Simulation summary

Calculations on subsurface interstitial N under the Sc-terminated ScSi(010) surface (axes c < a < b, 1.7 N atoms/nm², most stable site 2.15 to 4.3 Å deep) with rev-vdW-DF2 (remark: this method missed its lab check on pure metals; run without spin, though it may be magnetic; reference state: run without spin, though it may be magnetic) yield a ΔE relative to on-surface N of -0.21 eV. Calculations on subsurface interstitial N under the Al-terminated NiAl(100) surface (the most weakly bound atom of an adsorbed layer of 4.5 N atoms/nm² (3 per cell), with the others left on the surface, most stable site up to 2.15 Å deep) with BEEF-vdW on rescaled rev-vdW-DF2 geometries (remark: the same calculation in rev-vdW-DF2 missed its lab check on pure metals) yield a ΔE relative to on-surface N of 1.89 eV.